Calculations on ordered Hf$_{2.5}$Zr$_{0.5}$C (C2/m, No. 12) with PBEsol yield a heat of formation of -0.44 eV atom⁻¹.